Q: What does DFT (r2SCAN) give for Ba2Ca6Pt (space group Fm-3m)?
A: The D(EF) is 0.75 per eV per atom.

Task: estimate the DFT (r2SCAN) result for Mn4Ir7Ge6 (space group Im-3m).
Answer: D(EF) 0.32 per eV per atom

Q: What does DFT (r2SCAN) give for Ta3RuS6 (space group No. 182)?
A: The D(EF) is 0.36 per eV per atom.

Task: estimate the DFT (r2SCAN) result for Ti5HfN6 (space group No. 12).
Answer: D(EF) 0.41 per eV per atom